Simulation summary

compound; space group; functional; m_e* [m₀]
Ti2Si2O7; C2/m; r2SCAN+U; 10.00
CsC6HO4Cl2·2H2O; P2_1/c; r2SCAN+rVV10; 3.70
C6ON4; P2_1/c; r2SCAN+rVV10; 3.70
K10Be4O9; P-1; r2SCAN; 0.48
CsNpCl6; R-3m; r2SCAN+rVV10; 5.50
RbSrBrCl2; P4/mbm; r2SCAN+rVV10; 0.42
MnCr3O8; Cmc2_1; r2SCAN+U; 7.00
ThVO4Br; C2/m; r2SCAN; 5.40
CaTe3O8; C2/c; r2SCAN; 0.56
FrCuBr3; I4/mmm; r2SCAN+rVV10; 0.31
Pr3Si2S8Cl; C2/c; r2SCAN; 1.80
Rb3K2CuSb2; R-3m; r2SCAN+rVV10; 0.22